DFT results

We ran LAK on r2SCAN geometries on a Zn atom (bonded to 5 O; 2.93 Å from the defect) at an O vacancy holding one H (charge -1; as H on metal; the missing O was bonded to 2 In and 1 Zn; nearest metals In at 2.0 Å, In at 2.1 Å, Zn at 2.4 Å, Ga at 2.8 Å and Ga at 2.9 Å) in amorphous InGaZnO4 (a-InGaZnO4) (remark: such values missed their lab check; a learned potential made the glass; metals trap two of the electrons, and in HSE06 such forms are almost never as stable as charge +1) and found that its quadrupole coupling C_Q of ⁶⁷Zn is 24.9 MHz.